Calculated properties

NiCl2(10-14), ligand transfer Cl* + HCOOH → HCOO* + HCl, which hands HCOO to a top Ni atom (originally bonded to 5 Cl), 1.44 nm² cell; r2SCAN+rVV10; oxygen-nickel distance in the transition-state geometry, for the bond that forms: 1.99 Å; hydrogen-chlorine distance in the transition-state geometry, for the bond that forms: 1.31 Å; H-O separation at the saddle point (bond broken in the reaction): 1.91 Å; Cl-Ni interatomic distance at the saddle point, shorter of two bonds the reaction breaks: 2.58 Å; Cl-Ni distance at the transition state, a bond that the reaction breaks, longer of two: 2.71 Å; lower bound on ν‡, the imaginary frequency at the saddle point: 192 cm^-1